First-principles data

ordered Co2Hf0.5Ti0.5Si2 (Cmmm, no. 65) / MACE-MPA-0 (machine-learned potential) / lowest q = 0 optical phonon frequency ν_opt (minus sign if imaginary): 89.44 cm-1
La2GaGe (Fm-3m) / SevenNet-l3i5 (machine-learned potential) / lowest q = 0 optical phonon frequency ν_opt (minus sign if imaginary): 88.61 cm-1
ordered BeSn0.5Ge0.5SbAs (C2, no. 5) / PET-OMAD-S (machine-learned potential) / lowest q = 0 optical phonon frequency ν_opt (minus sign if imaginary): 69.01 cm-1
Cd2Zn4S3Se3 (P3m1), +1% biaxial strain in the (10-10) plane, other dimensions held / PET-OMAD-S (machine-learned potential) / lowest q = 0 optical phonon frequency ν_opt (minus sign if imaginary): 28.70 cm-1